DFT results

Within DFT-PBEsol, a sheet of O1 Zn1 is found to have an E_vac − E_VBM of 4.22 eV.